Calculated properties

Formula & Symmetry & Theory & Formation energy per atom [eV/atom] \\
\hline
Mg2Cd3Se5 & Cmc21 & HSE06 & -1.02 \\